Compound, Space group, System, Method, Remark, Mean electron effective mass [m_e]
ordered InSe0.625S0.375, Cm, "2D sheet, 2 layers", PBE+D3(BJ), -, 0.18
Al1 Ga1 N1 P1, Pmc21, -, PBEsol, -, 0.22
WMo2S6, Cm, "sheet, 2 layers", PBE+D3(BJ), -, 0.44
Ge1 Hf1 N8 Si4, P1, -, GFN1-xTB (tight binding), doubtful, 5.11
Cd3HgS2Se2, Cm, -, PBE, -, 0.04
trilithium phosphide, P6/mmm, -, r2SCAN+D3(BJ), -, 0.39
Hf1 O9 Sr3 Ti2, P-3m1, -, WC, -, 0.58
Br1 Cd1 Cl5 Cs2 Pb1, Pmmm, -, r2SCAN, -, 0.35
ordered Ge0.25Sn0.5Si0.25O2, Pmmm, -, LDA, -, 0.25
Cd1 S3 Se3 Zn5, Cm, -, LDA, -, 0.12
ordered Hf0.5Zr0.5Se0.5S2.5, Pm, -, rev-vdW-DF2, -, 0.30
Ga3Sc2AlN6, P31m, -, PBE, -, 0.23
ordered Sr3Al0.5In0.5N3, P-6, -, PBE+D3(BJ), -, 0.19
Ag1 Au1 Cu2 La4 Se8, P2, -, PBEsol, -, 0.38
ordered InSe0.5S0.5, R3m, -, PBE+D3(BJ), -, 0.11
MoSSe, Pm, "sheet, 2 layers", LDA, doubtful, 0.63
BaSr3Zr2O8, Amm2, -, r2SCAN, doubtful, 0.55
ordered InTe0.25Se0.25S0.5, Pm, "2D sheet, 2 layers", rev-vdW-DF2, -, 0.17
ordered W0.5Mo0.5Se1.5Te0.5, C2/m, "2D sheet, 2 layers", rev-vdW-DF2, -, 0.53
ordered SnS1.5Se0.5, Cm, "2D sheet, 1 layer", rev-vdW-DF2, doubtful, 0.36
Bi1 Li2 O6 Sb1, R3, -, PBE, -, 0.46
ordered W0.5Mo0.5SSe, Cm, "2D sheet, 2 layers", optB88-vdW, doubtful, 0.56
Al2InGa9N12, P31m, -, PBEsol, -, 0.18
Al3 In1 Mg3 O12 Sc2, Cm, -, LAK, -, 0.44